Computed values

PBE+D3(BJ) gives orthorhombic AlB$_6$N$_6$P (space group #42) a density of states within about 0.4 eV of the Fermi level of 0.055 states/eV per atom.
DFT-PBEsol gives monoclinic HfTi$_5$C$_3$N$_3$ (space group #8) (+3.6% equibiaxial strain in (100)) a density of states within about 0.4 eV of the Fermi level of 0.317 states/eV per atom, an energy relative to the unstrained cell of 46.57 meV/atom and a mean in-plane stress, positive in tension of 18.93 GPa.
DFT-PBE predicts that tetragonal IrRu$_2$ (space group #140) has a density of states within about 0.4 eV of the Fermi level of 1.386 states/eV per atom.
DFT (LDA) predicts that A-site-ordered spinel CuInCr$_4$S$_8$ (remark: doubtful) has a density of states within about 0.4 eV of the Fermi level of 0.176 states/eV per atom and a spin polarisation near the Fermi level of 34.89 %.
DFT-PBEsol predicts that monoclinic Ta$_3$VSe$_{10}$ (space group #8) (+1% equibiaxial strain in (001)) has a density of states within about 0.4 eV of the Fermi level of 0.504 states/eV per atom, an energy relative to the unstrained cell of 1.045 meV/atom and a mean in-plane stress, positive in tension of 0.674 GPa.
DFT-PBE gives tetragonal VO$_2$ (space group #87) (at a pressure of 5 GPa) (remark: doubtful: the average over energy may be far from the value at the Fermi level itself, and can even change the other way) a density of states within about 0.4 eV of the Fermi level of 0.456 states/eV per atom and a spin polarisation near the Fermi level of 88.82 %.
rSCAN predicts that hexagonal W$_2$MoReS$_8$ (space group #187) (at a pressure of 2 GPa) has a density of states within about 0.4 eV of the Fermi level of 0.275 states/eV per atom.
DFT (LDA) gives trigonal TiMo$_3$Fe$_8$ (space group #156) (-0.5% [0001] uniaxial strain) a density of states within about 0.4 eV of the Fermi level of 1.373 states/eV per atom, an energy relative to the unstrained cell of 0.272 meV/atom and a uniaxial stress, positive in tension of -1.926 GPa.